barium perrhenate (No. 82)
functional: G0W0 with spin-orbit coupling
calculated E<sub>gap</sub>: 6.98 eV